monoclinic hafnium oxide (P2₁/c), Mg interstitial defect (Mgᵢ), net charge +2 e by r2SCAN -> minimum magnesium–oxygen separation r_min 1.89 angstrom, Mg–O stretching force constant for the nearest O atom 9.6 eV/Å², distance between Mg and its 2nd closest neighboring O atom 1.92 angstrom, radial Mg–O force constant kr (2nd closest neighbouring O atom) 8.3 eV/Å², separation between magnesium and its 3rd closest neighbouring oxygen atom 1.99 angstrom, spring constant for stretching between magnesium and the 3rd closest oxygen atom 4.7 eV/Å²